Computed values

| crystal | space group | system | method | result |
|---|---|---|---|---|
| Mn2Co3IrSi2 | P-4m2 | - | r2SCAN meta-GGA | bulk modulus B 238 GPa |
| Ag₈HfK₈Mg₈O₃₂Sn₇ | P1 | - | HSE06 hybrid DFT | calculated bandgap 2.96 eV |
| PdRuSi₂Te₂(100) | P2₁/c | slab: large | the study of adsorption in HSE06 (starting from r2SCAN+rVV10's structures) | E_ads of CO (HSE06) -0.41 eV |
| BiInTi₂ | P4/nmm | - | HSE06 hybrid DFT | calculated bandgap 0.00 eV |